According to DFT-r2SCAN, Ni3Zn22 in C2/m has an adsorption energy of OH calculated with the r²SCAN functional of -0.59 eV, a DFT-r2SCAN adsorption energy of atomic chlorine of -1.27 eV and an atomic chlorine adsorption energy minus OH adsorption energy from the r²SCAN meta-GGA of -0.679 eV. At the DFT-r2SCAN level, Cu3SbTe4 (112) in I-42m, #121 shows an adsorption energy of OH calculated with the r²SCAN functional of 0.45 eV, an adsorption energy of OOH calculated with the r²SCAN functional of 3.88 eV and a r2SCAN adsorption energy difference (OH minus OOH) of -3.431 eV. At the DFT-r2SCAN level, the (001) facet of lanthanum cobalt germanide LaCoGe in P4/nmm, #129 (slab: large) shows an adsorption energy of OH calculated with the r²SCAN functional of -1.41 eV. According to DFT-r2SCAN, the Sr-Sc-Pt compound SrSc2Pt3 in Pnma, #62 (slab: large) (remark: −1.88 eV on another face) has an adsorption energy of OH calculated with the r²SCAN functional of -2.50 eV. According to DFT-r2SCAN, ordered Hf0.5Zr0.5N (10-14) in R-3m, #166 (slab: large) has an adsorption energy of OH calculated with the r²SCAN functional of -1.83 eV. At the DFT-r2SCAN level, the (0001) facet of bismuth palladium telluride BiPd2Te2 in P63/mmc, #194 shows an adsorption energy of OH calculated with the r²SCAN functional of 1.16 eV, an adsorption energy of OOH calculated with the r²SCAN functional of 4.55 eV and a r2SCAN adsorption energy difference (OH minus OOH) of -3.389 eV. According to DFT-r2SCAN, cerium scandate (100) in Pnma, #62 has an adsorption energy of OH calculated with the r²SCAN functional of -2.18 eV, an adsorption energy of OOH calculated with the r²SCAN functional of 1.00 eV and a r2SCAN adsorption energy difference (OH minus OOH) of -3.186 eV. According to DFT-r2SCAN, the (0001) facet of titanium chromium silicide Ti2Cr3Si in P63/mmc, #194 (slab: large) has an adsorption energy of OH calculated with the r²SCAN functional of -2.70 eV.